DFT results

HSE06 predicts that C_O-H complex near the a-Al₂O₃/a-InGaZnO₄ interface (1.2 Å from interface 1 on the amorphous InGaZnO₄ side) (remark: one site in one model; includes a wider rearrangement of the stack; an unsure charge correction; its depth differs with its charge; the passivant doesn't stay bonded at the defect; not checked against measurements) has a binding energy (positive if bound) relative to a free H atom (charge +6 before and after) of 1.47 eV, a binding energy (positive if bound) relative to a free H atom (Fermi level at the VBM of amorphous InGaZnO4) of 4.99 eV and a binding energy (positive if bound) relative to a free H atom (Fermi level at mid-gap of amorphous InGaZnO4) of 3.68 eV.

r2SCAN predicts that a Si vacancy with added H near the interface of SiO2 on 4H-SiC(11-20) (2.3 Å into the 4H-SiC from interface 1) (remark: one site in one model; the defect moves or rebonds away from this site; its rebonding leaves an atom further out short of a bond; the passivant doesn't stay bonded at the defect; its depth differs with its charge; not checked against measurements) has a binding energy (positive if bound) relative to a free H atom (charge +2 before and after) of 3.10 eV, a binding energy (positive if bound) relative to a free H atom (charge +1 before and after) of 3.62 eV, a binding energy (positive if bound) relative to a free H atom (Fermi level at the VBM of 4H-SiC) of 3.10 eV and a binding energy (positive if bound) relative to a free H atom (Fermi level at mid-gap of 4H-SiC) of 3.70 eV.